* Ca2SeS (space group P4/nmm): DFT (r2SCAN) r2SCAN gap without the coupling 2.58 eV
* sodium thallium gallium fluoride Na2TlGaF6 (space group No. 146): DFT (r2SCAN) r2SCAN gap without the coupling 5.01 eV
* YSc2AlS6 (space group R3): DFT (r2SCAN) r2SCAN gap without the coupling 2.14 eV
* C13H17NO4 (space group No. 2): DFT (r2SCAN) r2SCAN gap without the coupling 4.52 eV
* Pb(SeH)I (space group No. 186): DFT (r2SCAN) r2SCAN gap without the coupling 2.03 eV
* lithium magnesium hafnium oxide Li2MgHfO4 (space group No. 119): DFT (r2SCAN) r2SCAN gap without the coupling 4.19 eV
* barium indium phosphide BaInP (space group No. 156): DFT (r2SCAN) r2SCAN gap without the coupling 0.62 eV
* gallium antimonate (space group No. 14): DFT (r2SCAN) r2SCAN gap without the coupling 1.98 eV
* C14H10O2 (space group No. 2): DFT (r2SCAN) r2SCAN gap without the coupling 1.95 eV
* Ba7SnBi2O2 (space group I4/mmm): DFT (r2SCAN) r2SCAN gap without the coupling 0.08 eV
* Cs8H5F3 (space group No. 166): DFT (r2SCAN) r2SCAN gap without the coupling 2.95 eV
* C38H34N6O2 (space group No. 2): DFT (r2SCAN) r2SCAN gap without the coupling 0.54 eV